Simulation summary

r2SCAN-L run on YPd3AuB (space group #191), Hf_{Y} (18-fold site), on 1 of 6 sublattice sites (remark: doubtful: it includes the strain energy of another functional's geometry) finished: substitution energy = 1.77 eV
HSE run on Mg4Pd2Ag3 (space group #164), Cd_{Mg} (next to 7 Ag, 4 Mg and 3 Pd), on 1 of 16 sublattice sites finished: substitution energy = 0.29 eV
HSE run on NaBa3RuO6 (space group R-3c), K substituting for Ba, 1 in 12 (remark: not the ground state; doubtful: it includes the strain energy of another functional's geometry) finished: substitution energy = 4.32 eV
r²SCAN run on cubic zirconium vanadate (space group #205), Fe_{Zr}, on 1 of 4 sublattice sites finished: substitution energy = 8.44 eV
HSE06+D3(BJ) run on BaP2O4H4 (space group Ccce), Cl substituting for O, 1 in 16 finished: substitution energy = 3.73 eV
HSE run on hexagonal magnesium diboride, Co_{Mg}, on 1 of 8 sublattice sites (remark: doubtful: it includes the strain energy of another functional's geometry) finished: substitution energy = 0.86 eV
r²SCAN run on LiLa2FeO6 (space group R-3), Bi substituting for Fe, 1 in 4 (remark: not the ground state; doubtful) finished: substitution energy = 2.81 eV
LDA run on 3R beta-CuCNS (space group R3m), Ge substituting for Cu, 1 in 16 (remark: doubtful: it includes the strain energy of another functional's geometry) finished: substitution energy = 2.90 eV
vdW-DF-C09 run on Ti2Rh4Ni2B (space group #139), Hf_{Ti}, on 1 of 8 sublattice sites (remark: doubtful: it includes the strain energy of another functional's geometry) finished: substitution energy = -0.64 eV
GGA-PBEsol run on Ti3Pt (space group #223), Y_{Pt}, on 1 of 8 sublattice sites finished: substitution energy = 4.59 eV
r2SCAN+rVV10 run on MgZn7O8 (space group #160), Co_{Zn} (site 4 of 7), on 1 of 21 sublattice sites finished: substitution energy = 1.17 eV
SevenNet-0 (machine-learned potential) run on Ti2PtPdIn2 (space group P-6m2), Ga substituting for In (next to 3 Pd, 2 Pt and 6 Ti), 1 in 12 finished: substitution energy = -0.64 eV
SevenNet-0 (machine-learned potential) run on Cs2RbAlCl6 (space group #225), Sr_{Rb}, on 1 of 4 sublattice sites finished: substitution energy = -2.05 eV
PET-OMat-S (machine-learned potential) run on PtZn3 (space group Pmmn), Co substituting for Pt, 1 in 8 finished: substitution energy = 1.43 eV
HSE06+D3(BJ) run on O1-nickel dioxide, Pd_{Ni}, on 1 of 18 sublattice sites (remark: doubtful: it includes the strain energy of another functional's geometry) finished: substitution energy = 1.63 eV
r²SCAN run on Al8P5Sb3 (space group #38), Si_{P} (site 1 of 4), on 1 of 20 sublattice sites finished: substitution energy = 2.12 eV
HSE run on Y3AsTe2 (space group #164), Sc_{Y} (next to 3 As and 3 Te), on 1 of 12 sublattice sites (remark: doubtful: it includes the strain energy of another functional's geometry) finished: substitution energy = 0.64 eV
r2SCAN+D3(BJ) run on YZr4N4 (space group #87), C_{N}, on 1 of 16 sublattice sites (remark: doubtful: it includes the strain energy of another functional's geometry) finished: substitution energy = 1.69 eV
PET-OMat-S (machine-learned potential) run on Heusler FeCo2Ge (space group Fm-3m), Zr substituting for Fe, 1 in 8 finished: substitution energy = -0.52 eV
r2SCAN+D3(BJ) run on CaRh2GaSi (space group I4mm), Sn substituting for Ga, 1 in 5 finished: substitution energy = 0.46 eV
GGA-PBEsol run on FeAl6 (space group #63), Cd_{Al} (site 1 of 3), on 1 of 24 sublattice sites finished: substitution energy = 0.67 eV
HSE run on tetragonal strontium titanate, Au_{Ti}, on 1 of 8 sublattice sites (remark: doubtful: it includes the strain energy of another functional's geometry) finished: substitution energy = 12.32 eV
GGA-PBEsol run on Ti2FeIr (space group Fm-3m), Ru substituting for Fe, 1 in 8 finished: substitution energy = -0.52 eV
GGA-PBEsol run on Cs2Rb2HgBi2 (space group R-3m), Te substituting for Bi, 1 in 8 finished: substitution energy = -0.66 eV
LDA run on YNbNi2Sn2 (space group #160), Ba_{Y}, on 1 of 4 sublattice sites (remark: doubtful: it includes the strain energy of another functional's geometry) finished: substitution energy = 2.80 eV
SOGGA run on PdAgZn2 (space group #225), Pt_{Pd}, on 1 of 8 sublattice sites (remark: doubtful: it includes the strain energy of another functional's geometry) finished: substitution energy = -0.03 eV
SevenNet-l3i5 (machine-learned potential) run on B2 TiRu (space group #221), Pb_{Ru}, on 1 of 16 sublattice sites finished: substitution energy = 2.82 eV
r²SCAN run on Ti5MnIr6 (space group Immm), Pd substituting for Ir (13-fold site), 1 in 12 finished: substitution energy = 0.78 eV
MACE-MPA-0 (machine-learned potential) run on Mg2IrAl3 (space group #166), Au_{Ir}, on 1 of 8 sublattice sites finished: substitution energy = 1.32 eV
HSE06+D3(BJ) run on FeCl3 (space group P1), Mn substituting for Fe (site 1 of 2), 1 in 8 (remark: doubtful: it includes the strain energy of another functional's geometry) finished: substitution energy = -0.11 eV
MACE-MPA-0 (machine-learned potential) run on CrNi3 (space group P4/mmm), Pt substituting for Ni (next to 12 Ni), 1 in 27 finished: substitution energy = -0.11 eV
r²SCAN run on LiH2AsOF6 (space group Imma), Mg substituting for Li, 1 in 4 (remark: doubtful: two programs disagree under PBEsol) finished: substitution energy = -0.20 eV